GGA-PBEsol run on fcc copper(111) surface, 10.3 Å film finished: surface energy γ = 1.62 J/m^2; vs lab value: Cu (Fm-3m): mean surface energy = 1.67 J/m² (solid-vapour, used for boundary data at 1065 C)
WC run on HfTiS₄ [#18] finished: V/N = 19.8 Å³ per atom
PW91 run on hafnium mononitride(101̄0) surface [#194], 8.1 Å film finished: electronic DOS in a window of about ±0.2 eV centered on the Fermi energy = 0.332 states/eV per atom
r²SCAN run on TiCrN₂ [#123] finished: magnetic moment = 0.65 μB per atom
GGA-PBEsol run on InGaNAs(112̄0) surface [#156], 5.6 Å film finished: ⟨dNN⟩ = 2.073 Å, film thickness measured between the outermost atomic centers = 4.567 Å, closest atom–atom distance = 1.842 Å
WC run on MgHgSe₂(112̄0) surface [#156], 8.5 Å film finished: computed direct gap Eg,dir = 1.630 eV
GGA-PBEsol run on LaNiSi [#109] finished: electronic DOS in a window of about ±0.2 eV centered on the Fermi energy = 0.744 states/eV per atom
GGA-PBEsol run on cubic tin monotelluride(001) surface, 9.4 Å film finished: ionization potential (IP) = 4.12 eV
GGA-PBE run on L11 PtCu finished: formation enthalpy = -0.16 eV/atom
GGA-PBE run on δ-tungsten mononitride [#187], point defect Sb_W, 5.56% Sb finished: unit-cell edge length a = 2.878 Å, unit cell dimension c = 2.992 Å, mean dopant–neighbour distance over the 6 closest atoms = 2.429 Å, ΔV/V (per-atom volumes) = 3.827 %
AM05 run on MnNiTe₂(112̄0) surface [#166], 5.7 Å film finished: magnetic moment = 0.89 μB per atom
HSE06@PBE run on MgCaO₂(101̄0) surface [#166], 5.5 Å film finished: ionization potential (IP) = 5.77 eV
r²SCAN run on wurtzite zinc(II) oxide finished: computed largest spacing between adjacent energy levels near the Fermi level = 1.239 eV, computed electronic gap between occupied and empty levels = 1.239 eV; vs lab value: band gap = 3.3 eV (298 K)
MACE-MPA-0 (machine-learned potential) run on SnGe₂O₆ [#5] finished: bulk modulus B0 = 26 GPa
LDA run on Sn₂Ge₂CSi₇ [#8] (remark: doubtful: it includes the strain energy of another functional's geometry) finished: formation enthalpy = 0.26 eV/atom
GGA-PBE run on LaRu₃GeSi [#188] finished: electronic DOS in a window of about ±0.4 eV centered on the Fermi energy = 0.801 states/eV per atom
HSE06@PBE run on Cd₂HgS₂Se [#8], neutral point defect V_S (next to 3 Cd and 1 Hg), 36-atom cell finished: computed largest spacing between adjacent energy levels near the Fermi level = 1.939 eV, computed electronic gap between occupied and empty levels = 1.939 eV
LDA run on cubic rubidium calcium trifluoride, neutral point defect V_Rb, 40-atom cell (remark: doubtful: the cell's symmetry or starting geometry may have kept it from a lower structure) finished: maximum local spin moment = 0.049 Bohr magnetons
GGA-PBEsol run on C54 titanium disilicide [#70] finished: electronic DOS in a window of about ±0.2 eV centered on the Fermi energy = 0.373 states/eV per atom
r²SCAN run on β-zinc pyrovanadate(110) surface [#12], 15.1 Å film finished: ionization potential (IP) = 7.73 eV
PBE+D3(BJ) run on Bi4Se3Te3 [P2/m], sheet, 2 layers finished: cleavage energy Ecl = 0.42 J/m^2
GGA-PBE run on PtPdGe2 [Pmn21] finished: V/N = 16.7 Å³ per atom
GGA-PBEsol run on pseudobrookite-type aluminium titanate finished: Debye temperature from elastic constants = 791.5 K
r²SCAN run on In₆AlAs₇ [#1], neutral point defect V_As (site 2 of 7), 28-atom cell finished: mean radial displacement of the defect's first coordination shell (positive outward) = -0.221 Å, max. displacement of host atoms = 0.637 Å
r²SCAN run on GST-124, neutral point defect V_Te (next to 3 Ge and 3 Sb) in a sheet, 28-atom cell (remark: doubtful) finished: ionization potential (IP) = 5.37 eV
HSE06@PBE run on Ge₃Si₂ [#8] finished: computed largest spacing between adjacent energy levels near the Fermi level = 0.978 eV, computed electronic gap between occupied and empty levels = 0.978 eV; vs lab value: Si0.4Ge0.6 (alloy, amorphous): optical gap = 1.41 eV (film, hydrogenated alloy)
GGA-PBEsol run on AlCu [R-3m], (11-20) surface, 8.2 Å film finished: electronic DOS in a window of about ±0.2 eV centered on the Fermi energy = 0.446 states/eV per atom
GGA-PBEsol run on MgZn₃O₄(112̄0) surface [#156], 8.1 Å film finished: electron affinity χ = 4.22 eV
GGA-PBEsol run on Hf₂ZrNb₂S₁₀, 2D sheet finished: unit-cell edge length a = 3.487 Å, length of lattice vector b = 30.25 Å, thickness d from the bottommost to the topmost atom = 3.107 Å
LDA run on beta-trisilicon tetranitride(0001) surface [#176], 4.4 Å film finished: ionization potential (IP) = 6.26 eV
LAK run on NbWS₂Te₂ [#187], point defect In_W, 1 in 4 finished: electronic DOS in a window of about ±0.4 eV centered on the Fermi energy = 0.615 states/eV per atom
GGA-PBE run on Hg5S3Te2 [R3m], (11-20) surface, 8.8 Å film finished: ionization potential (IP) = 5.31 eV